compound	symmetry	system	theory	remark	result
wurtzite ZnO	P63mc	Cu on Zn's site next to S on O's site, in its lowest form at each charge	DD-r2SCAN	not checked against measurements	(+/0) donor level above the valence band 0.90 eV; pressure dependence of the (+1/0) level above E_V, d(E_T − E_V)/dP -6 meV/GPa; d(E_C − E_T)/dp, +1/0 level 21 meV/GPa
alpha-quartz SiO2	-	technetium incorporated on the silicon sublattice, charge -1, spin 2, about C2 symmetry, nucleus: Tc with 4 O at 1.93 to 1.97 Å, part of the defect and with the most spin	DFT-HSE06	-	∫(ρ↑ − ρ↓) dV over the atom's Voronoi cell 3.272 electrons; l = 0 projected spin population in the atom's PAW sphere 0.028 electrons; p-orbital spin population in the atom's PAW sphere 0.023 electrons; d-projected spin magnetization within the atom's PAW sphere 2.888 electrons; f-orbital spin population in the atom's PAW sphere 0.002 electrons
the gas-phase dissociation Cr(C6H6)(CO)3 → Cr(CO)3 + C6H6	-	-	ωB97M-V//ωB97X-D3(BJ)	not checked against measurements; the double hybrid and the other functionals disagree; a ground state's spin is unsure	BDE(0 K) 2.68 eV
amorphous ZrO2 on amorphous Al2O3	-	O atom (bonded to 1 Al at 1.82 Å and 2 Zr at 2.08 to 2.13 Å; 2.5 Å from the defect's centre; at the interface) at an O vacancy (charge 0; 1.8 Å into the amorphous ZrO2 from the interface) in a stack	DFT-HSE06	one small model of the interface	net charge on O from ground-state IAO population analysis -0.82 e
p(2×2) asymmetric-dimer phase of clean Si0.5Ge0.5(100)	-	C atom (in C5MoO5; bonded to O and Mo; one of 5 alike) of reacted Mo(CO)6 (split into C5MoO5 (on Ge and Si) and CO (on Si)), coverage 0.82 per nm²	HSE06 ΔSCF on r2SCAN+rVV10 geometries	its lab check passed, but had no case like this; one random arrangement of the alloy; other products may be lower; less sure, as electrons probably drifted into a level that the hole pulls down	C 1s binding energy (referenced to the vacuum level of the adsorbate-free surface, calibrated to one measured line) 291.96 eV
2H-MoS2	-	oxygen incorporated on the sulfur sublattice neighboring titanium incorporated on the molybdenum sublattice, 2H polytype, at the measured lattice, charge -2, atom: Mo with 1 O at 2.06 Å and 5 S at 2.39 to 2.41 Å, 2.1 Å from the defect	HSE06 ΔSCF on r2SCAN geometries	such values missed their lab check, which had only other elements	Mo 3d core-level shift relative to the perfect crystal -0.79 eV
monoclinic HfO2	-	lanthanum incorporated on the hafnium sublattice neighboring zirconium incorporated on the hafnium sublattice, charge 0, spin 1/2, about C1 symmetry	r2SCAN on HSE06 geometries	-	combined contribution of all hafnium atoms to the net spin magnetisation -0.03 electrons; combined contribution of all lanthanum atoms to the net spin magnetisation 0.03 electrons; combined contribution of all oxygen atoms to the net spin magnetisation 1.00 electrons; combined contribution of all zirconium atoms to the net spin magnetisation 0.00 electrons
amorphous-phase InGaZnO4	-	O atom (bonded to 2 Ga and 1 Zn; 3.01 Å from the defect) at an O vacancy (charge +2; the missing O was bonded to 1 In, 1 Ga and 2 Zn; nearest metals Zn at 1.9 Å, Ga at 2.0 Å, Zn at 2.4 Å, In at 2.5 Å and Ga at 3.2 Å)	DFT-r2SCAN	not checked against measurements; a learned potential made the glass; without the cell's charged background, about 0.2 eV higher per unit of positive charge; with the core hole its sign may differ	initial-state O 1s binding energy relative to the average for oxygen in the defect-free film 0.20 eV; initial-state chemical shift of the O 1s XPS binding energy from the same atom's defect-free value 0.25 eV